Task: estimate the DFT-HSE06 result for In on Ga's site next to a vacancy of O in β-Ga2O3 (C2/m) (charge +1, spin 1/2, on the Ga site with 4 O at a mean 1.84 Å and the O site with 3 Ga at a mean 1.91 Å, about Cs symmetry, nucleus: Ga with 6 O at 1.92 to 2.08 Å, 3.53 Å from the atom with the most spin, mean of 2 alike) (remark: this charge is never the stable one; the isotropic part lacks core polarization).
Answer: Fermi contact term for ⁶⁹Ga 24.1 MHz and axial hyperfine coupling constant b of ⁶⁹Ga (with A∥ = a + 2b) 1.08 MHz

Q: What does r2SCAN ΔSCF on r2SCAN+rVV10 geometries give for an O atom (bonded to C and Ti, and to Ru of the surface; one of 3 alike) of intact adsorbed Ti(OiPr)4 on clean Ru(0001) surface (coverage = 0.63/nm2) (remark: not checked against measurements)?
A: The core-level O 1s binding-energy shift (relative to O bonded to C and Ti in gaseous Ti(OiPr)4, after adding the adsorbate-free surface's work function) is 0.35 eV, the initial-state part of the O 1s shift (relative to O bonded to C and Ti in gaseous Ti(OiPr)4, after adding the adsorbate-free surface's work function) is 2.64 eV and the final-state (screening) part of the O 1s shift (relative to O bonded to C and Ti in gaseous Ti(OiPr)4, after adding the adsorbate-free surface's work function) is -2.29 eV.

Q: What does r2SCAN+rVV10 on rescaled rev-vdW-DF2 geometries give for Rh in place of one Si atom 2.3 Å below the Mo/Si-terminated tetragonal MoSi2(110) surface (remark: the same calculation in rev-vdW-DF2 missed its lab check on pure metals)?
A: The substitution energy E_sub (Rh on the Si site, elemental solid reference states) is 2.29 eV and the segregation energy relative to the equivalent site 4.5 Å below the surface (negative if this site is favored) is -0.49 eV.

Task: estimate the rev-vdW-DF2 result for MoF5 on Mo(110) with 14.3 preadsorbed Zn atoms per nm² (supercell area of 1.12 nm²).
Answer: shortest interfacial Mo–Zn bond, adsorbate Mo to surface Zn 2.53 Å, shortest interfacial F–Zn bond, adsorbate F to surface Zn 2.05 Å and maximum Mo-F bond length within the adsorbate 2.11 Å

Q: What does r2SCAN+rVV10 give for monoclinic (P21/c) HfO2 with Sr on 6.25% of the cation sites and compensating vacancies on 3.12% of the O sites, with the dopants filling adjacent cation planes in turn, normal to the polar phase's c axis (stress-free, Hf30Sr2O62 cell) (remark: not checked against measurements)?
A: The energy relative to the polar orthorhombic Pca2_1 phase is -33.1 meV per formula unit.

Task: estimate the DFT-HSE06 result for a Ge-for-La substitution in hexagonal lanthanum sesquioxide (charge 0, spin 1/2, about C3v symmetry, nucleus: La with 7 O at 2.34 to 2.78 Å, 6.65 Å from the atom with the most spin) (remark: this charge is never the stable one; the isotropic part lacks core polarization).
Answer: eigenvalue of the ¹³⁹La hyperfine interaction tensor with the smallest absolute value 5.52 MHz, ¹³⁹La A-tensor principal component (intermediate in magnitude) 5.52 MHz and eigenvalue of the ¹³⁹La hyperfine interaction tensor with the largest absolute value 5.90 MHz

Task: estimate the DFT-r2SCAN result for an Au interstitial in theta-aluminum(III) oxide (most stable configuration on the diffusion path) (remark: a rival form or path lies close; not checked against measurements).
Answer: relaxation volume for q = +1, E_F at the VBM 20.3 Å^3 and V_rel (q = +1, E_F = CBM) 27.4 Å^3

Q: What does LAK with a full core hole on r2SCAN geometries give for the O atom (of those within 4 Å) whose 1s level changes most at an O vacancy (charge +2) in a-In-Ga-O (cation ratio In:Ga = 1:2) (remark: such values missed their lab check; a learned potential made the glass; some sites include a lasting rearrangement of the glass)?
A: The mean O K-edge XAS centroid shift over 37 sites, relative to the same atom in the defect-free structure is -0.13 eV, the defect-induced shift of the O K-edge XAS centroid for the same atom (lowest of 37 sites) is -0.94 eV, the shift in the center of gravity of the O K-edge absorption spectrum relative to the same atom in the defect-free structure, highest value among 37 sites is 0.61 eV, the 1σ dispersion of the change in X-ray absorption centroid position at the oxygen K edge over 37 sites is 0.33 eV, the O K-edge XANES centre-of-gravity shift relative to the defect-free host at the same atom, averaged over the 8 sites coordinated by 3 Ga is 0.01 eV and the change in centroid energy of an atom's O K-edge absorption on introducing the defect, averaged over the 5 sites with a first coordination shell of 2 In and 1 Ga is 0.02 eV.

Task: estimate the rev-vdW-DF2 result for an ordered monolayer of the alkyne C20H38 (R-C≡CH → RCC* + ½ H2, R = octadecyl) on bare (110) surface of RuAl (remark: not checked against measurements; r2SCAN+rVV10's magnetism here may be an artefact; a small difference, which magnifies errors).
Answer: ΔE per added molecule (3.19 → 3.99 molecules/nm², ΔE < 0 favorable) -4.1 eV and ΔE per added molecule (3.99 → 5.32 molecules/nm², ΔE < 0 favorable) -3.0 eV

Q: What does rev-vdW-DF2 give for the reaction CH3CH2CH2CH* → CH3CH2CH2C* + H* on Pt(111)?
A: The C-H bond length in the transition state (breaking bond) is 1.33 Å, the absolute value of the transition-state imaginary frequency, frozen slab is 71 1/cm, the transition-state net Bader charge of the adsorbate is 0.00 e and the zero-point vibrational energy correction to the forward reaction barrier is -0.08 eV.

Task: estimate the ωB97M-V/SMD//B3LYP-D4 result for the first transition state in the aqueous cleavage of the Si-O bond of Si(OH)3-OSO2OH (a cluster model of SiO2 in sulfuric acid) by H3PO4 with H3O⁺ (3 further explicit waters, etchant at 1 mol/L, its parts already together, associative path; at this point: Si-O forms and H transfer).
Answer: Wiberg bond index (WBI) for the Si-O bond to the departing group 0.64, intrinsic atomic orbital partial charge on the central silicon atom 1.92 e, partial charge on the leaving oxygen from intrinsic atomic orbital analysis -0.95 e and Wiberg bond index of the forming Si–O bond 0.20

Task: estimate the DFT-r2SCAN result for diffusion of interstitial Pd in monoclinic zirconium(IV) oxide (path: the lowest for long-range travel within one plane, charge +2) (remark: not checked against measurements).
Answer: diffusion barrier 3.51 eV, activation volume for migration (positive when the barrier increases with pressure) 15.7 Å^3, ∂E_m/∂ε_biax in the (001) plane, tensile strain positive 205 meV/% and strain coefficient of the migration energy under uniaxial tension along [100] -62 meV/%

Q: What does DFT-r2SCAN give for an O atom (bonded to 1 In, 1 Ga and 2 Zn; 3.02 Å from the defect) at an O vacancy holding one H (charge +1; as H on metal; the missing O was bonded to 2 In, 1 Ga and 1 Zn; nearest metals Ga at 1.6 Å, Zn at 2.1 Å, In at 2.4 Å, In at 2.5 Å and Ga at 3.2 Å) in amorphous In-Ga-Zn oxide (In:Ga:Zn = 4:1:1) (remark: such values missed their lab check; a learned potential made the glass)?
A: The ¹⁷O NMR quadrupolar coupling parameter C_Q is 3.26 MHz and the electric-field-gradient (EFG) asymmetry η is 0.74.

Task: estimate the TASK on r2SCAN+rVV10 geometries result for 2H-MoTe2 (P63/mmc) substitutionally doped with antimony to 5.4×10²⁰ cm⁻³ (2.08% of the tellurium sites) (bulk layered structure, periodically repeated neutral impurities, r2SCAN+rVV10 lattice of the pure host, spin-orbit coupling not included) (remark: not checked against measurements).
Answer: spectral weight of the unfolded band at the Fermi surface 64 %, proportion of the band's wavefunction weight on Sb sites at E = E_F 8.0 % and percentage contribution of the replaced atom to the undoped band at the Fermi level 0.6 %

Q: What does HSE06 ΔSCF on r2SCAN+rVV10 geometries give for a surface O atom (bonded to 2 Si; 4.0 Å below the adsorbate-free surface's top heavy atom) beside reacted Hf(OiPr)4 (split into C9H21HfO3 (on O) and C3H7O (on Si)) on amorphous SiO2 bearing 4.1 silicon-bound CH3 groups per square nanometer (coverage = 0.34/nm2) (remark: its lab check passed, but had no case like this; one small patch, and a learned potential made the glass; other products may be lower)?
A: The O 1s binding energy (referenced to the vacuum level of the adsorbate-free surface, calibrated to one measured line) is 537.39 eV and the XPS chemical shift of O 1s from the substrate component is 0.11 eV.

Q: What does r2SCAN+rVV10 give for a wurtzite Al0.67Sc0.33N(0001) film sandwiched between two Pt(111) electrodes under short-circuit boundary conditions (8 cation planes thick, ordered alloy with zigzag chains of the rarer cation, fcc Pt strained to fit the film, abrupt single-domain model, polarized from bottom to top, with one N moved from the film's outermost layer into the electrode at the top interface, one per 55 Å², neutral cell) (remark: not checked against measurements)?
A: The net energy of relocating that N atom into the electrode is 3.10 eV, the electrons transferred from defect to bottom-electrode atoms (Bader) is 0.17, the number of electrons donated by the defect to the top electrode's own atoms (Bader analysis) is 0.80, the net Bader charge of the moved N is -0.68 e and the distance the moved N sits past the electrode's first metal plane is 1.59 Å.

Q: What does HSE06 ΔSCF on r2SCAN+rVV10 geometries give for a Ti atom (bonded to 4 O, and to N of the surface) of intact adsorbed Ti(OiPr)4 on bare β-Si3N4(0001) (coverage 0.67 per nm²) (remark: its lab check passed, but had no case like this; the surface is metastable, as it has a lower form; its calibration, in a metal, may not carry over; less sure, as electrons probably drifted into a level that the hole pulls down; less sure for a transition metal in a compound)?
A: The Ti 2p3/2 binding energy (referenced to the vacuum level of the adsorbate-free surface, calibrated to one measured line) is 463.36 eV.

Task: estimate the r2SCAN+rVV10//rev-vdW-DF2 result for adsorbed Al(CH3)2Cl on the Al-terminated (110) surface of Al3Ta at a preadsorbed Al coverage of 17.2 atoms nm⁻² (supercell area of 1.4 nm²) (remark: the same calculation in rev-vdW-DF2 missed its lab check on clean surfaces).
Answer: chemisorption or physisorption energy (negative if bound) -0.91 eV and shift in adsorption energy vs. the clean surface (positive if weaker) 0.79 eV

Task: estimate the r2SCAN on HSE06 geometries result for a Ge-for-Si substitution complexed with a vanadium-for-Si substitution in 4H-carborundum (4H polytype, charge 0, spin 1/2, on the hexagonal site of Si and the quasi-cubic site of Si, about Cs symmetry, nucleus: V with 4 C at 1.95 to 1.98 Å, part of the defect and with the most spin).
Answer: Voronoi spin population of the atom 0.973 electrons

Q: What does LC-ωPBE-D3(BJ)/SMD//B3LYP-D4 give for the cleavage of the Si-N bond in Si(NHSiH3)2(OH)-NHSiH3 (Si3N4 cluster model) by aqueous F⁻ in the presence of NH4⁺ (3 additional explicit water molecules, 1 M preassociated etchant, alternative associative pathway, not the lowest path found) (remark: this method missed its lab check; ωB97M-V's Si-N barriers are far below those from measured etch rates)?
A: The Δ‡G at 25 °C (greatest increase from the reactants or any preceding local minimum) is 52.0 kJ/mol.

Q: What does DFT-HSE06 give for a Mo interstitial in rhombohedral barium metatitanate (R3m) (chemical potentials referenced to the elemental phases) (remark: a lower state may be missing; an unsure finite-size correction; the guest may have taken a host atom's site; a hybrid suits this metal reservoir poorly; not checked against measurements)?
A: The defect formation enthalpy with the Fermi energy at midgap is 3.06 eV, the defect charge state q (E_F at midgap) is 6 e and the formation energy in the +6 charge state with the Fermi level at the valence band maximum is -9.42 eV.

Task: estimate the RPBE ΔSCF on r2SCAN+rVV10 geometries result for a C atom (in C6H5CoO; bonded to O and Co) of the adsorbed product of the step CoCp(CO)2 → Co(C5H5)(CO)* + CO* on clean Al(111) surface (coverage = 0.91/nm2) (remark: its lab check passed, but had no case like this; the product may have lower forms).
Answer: C 1s core-level binding energy relative to E_F (calibrated against one experimental peak) 286.21 eV

Q: What does HSE06 on r2SCAN geometries give for an O atom (bonded to 2 In and 2 Zn; 2.79 Å from the defect) at an O vacancy holding one H (charge +1; as H on metal; the missing O was bonded to 1 In and 2 Ga; nearest metals Ga at 1.8 Å, In at 2.3 Å, Zn at 2.8 Å, Zn at 2.8 Å and Zn at 3.1 Å) in In-Ga-Zn oxide (amorphous, 1:2:1 metal atomic ratio) (remark: such values missed their lab check; a learned potential made the glass; the sign means little, as η is near 1)?
A: The ¹⁷O NMR quadrupolar coupling parameter C_Q is -2.03 MHz.

Q: What does DFT-r2SCAN give for a Ga atom (bonded to 4 O; 3.50 Å from the defect) at an O vacancy holding two H (charge +2; as one H on metal and a hydroxyl; the missing O was bonded to 1 In and 2 Ga; nearest metals Ga at 1.9 Å, In at 2.1 Å, Ga at 2.5 Å, In at 3.1 Å and Ga at 3.5 Å) in In-Ga-Zn oxide (amorphous, 2:3:1 metal atomic ratio) (remark: such values missed their lab check; a learned potential made the glass)?
A: The ⁷¹Ga quadrupole coupling constant (C_Q) is -17.5 MHz and the electric-field-gradient (EFG) asymmetry η is 0.67.

Task: estimate the ωB97X-D3(BJ) result for the gas-phase protolysis Pt(MeCp)(CH3)3 + PH3 → Pt(MeCp)(CH3)2(PH2) + CH4.
Answer: length of the reacting Pt–C bond in the first reactant 2.05 Å, Pt–C Mayer bond order in the first reactant (reacting bond) 0.95, Hirshfeld charge q_Pt in reactant 1 0.49 e, H–P interatomic distance for the bond undergoing reaction in the second reactant 1.42 Å and H-P Mayer BO (reacting bond, reactant 2) 0.98

Task: estimate the PBEsol ΔSCF on r2SCAN+rVV10 geometries result for a Cl atom (bonded to Al; accepting an H bond from O) of intact adsorbed AlMe2Cl on hydroxylated anatase TiO2(001), with 4.7 terminal OH per nm² (coverage 0.78 per nm²) (remark: its lab check passed, but had no case like this; the real surface's full reconstruction is left out; at best metastable, as a reacted form is lower).
Answer: Cl 2p3/2 binding energy (referenced to the vacuum level of the adsorbate-free surface, calibrated to one measured line) 203.78 eV

Task: estimate the r2SCAN+rVV10 result for the band of the twist of GeH2 bonded to Ge and Si (mixed with the wag of GeH2 bonded to Ge and Si; one mode per cell) at the reacting site after the step Ge2H6(g) → Ge2H5* + H* (at the two atoms of one dimer (bare Si and bare Si)) on Si(001)-(2×1) surface terminated with hydrogen except at the reaction site (2.4 nm² surface cell) (remark: the product may have lower forms).
Answer: relative contribution of the named vibration to the band 57 %

Task: estimate the DFT-r2SCAN result for Sc,H-codoped t-Hf0.5Zr0.5O2 (P42/nmc) with 3.12% Sc on the cation sublattice and 1.56% H on the anion sublattice (σ = 0, single SQS configuration, Zr16Hf15ScO63H) (remark: the same calculation in r2SCAN+rVV10 missed its lab check; functionals disagree widely).
Answer: mean static k value at fixed strain 73.4, lowest principal clamped static permittivity ε^S 17.9, intermediate principal component of the static permittivity tensor (clamped) 93.8 and highest principal static k value at fixed strain 108.6

Task: estimate the HISS result for Ga substituting for Hf near the a-HfO2/a-InGa3Zn2O8 interface (5-coordinated site (all O) in amorphous HfO2, 1.7 Å away from interface 1) (remark: one site in one model; the same calculation in HSE06 missed its lab check).
Answer: thermodynamic transition level ε(0/-1) relative to the valence band maximum of amorphous InGa3Zn2O8 1.60 eV

Q: What does ωB97X-D3(BJ) give for gaseous Sc(NMe2)3⁺ (doublet, cation of: tris(dimethylamido)scandium)?
A: The Hirshfeld charge of the scandium atom is 0.74 e, the lowest Hirshfeld charge on a single dimethylamido ligand is -0.06 e, the max q_Hirshfeld(NMe2 ligand) is 0.38 e, the Hirshfeld ρ_s(Sc) is 0.02, the lowest Hirshfeld spin population of any NMe2 ligand is 0.00 and the highest Hirshfeld spin population of any NMe2 group is 0.95.

Task: estimate the r2SCAN on HSE06 geometries result for the Sn-H pair (Sn_Ge–H_i) in Ge (germanium) (at the measured lattice, charge 0, spin 1/2, about C3v symmetry, nucleus: Ge with 3 Ge at 2.43 to 2.45 Å and 1 Sn at 2.60 Å, 2.6 Å from the atom with the most spin, mean of 3 alike) (remark: this charge is never the stable one; sensitive to the k-mesh).
Answer: Voronoi spin population of the atom 0.031 electrons

Q: What does DFT-r2SCAN give for Al3Sc (scandium trialuminide) (Pm-3m) (L12 phase, uniaxially compressed along [110] with the remaining stresses relaxed to zero)?
A: The true stress in compression at 0.8% strain is 1.64 GPa, the true stress in compression at 2% strain is 4.28 GPa, the true stress in compression at 4% strain is 9.18 GPa, the true stress in compression at 6% strain is 15.2 GPa, the true stress in compression at 8% strain is 22.4 GPa and the true stress in compression at 10% strain is 30.6 GPa.